First-principles data

## CNSc2 [P4/mmm]
WC results
remark: doubtful: it includes the strain energy of another functional's geometry
energy of mixing from ScN and ScC in the Fm-3m structure: 34.48 meV/atom